Hf0.25Zr0.75O2 (Pca2₁) doped with Ti at 6.25% of the cation sublattice, no applied stress, one SQS realization with cell contents Zr23Hf7Ti2O64 by LDA (remark: not checked against measurements) → lattice constant a 5.193 Å, lattice constant b 4.986 Å, lattice constant c 5.007 Å
zb-ZnS:Cd with Cd on 33.3% of cation sites, no applied stress, one SQS realization with cell contents Zn32Cd16S48 by LDA (remark: not checked against measurements) → lattice constant a 5.446 Å
perovskite SrZrO3 with 1 In_Zr and 1 Nb_Zr substitutions in 8 formula units, minimum-energy configuration among those sampled, fully optimized, P-1 symmetry, a ≤ b ≤ c in pseudocubic notation by PBEsol (remark: not checked against measurements) → lattice constant a 4.071 Å, lattice constant b 4.081 Å, lattice constant c 4.091 Å, volume per formula unit 67.97 Å³, mean bond angle at the anions that join octahedra 155.3 degrees, largest deviation of a cell angle from 90° 0.5 degrees
cubic zinc-blende GaN with 12.5% of the cations substituted by Ca and 12.5% by Sn, no applied stress, one SQS realization with cell contents Ga36Ca6Sn6N48 by r2SCAN (remark: not checked against measurements) → lattice constant a 4.645 Å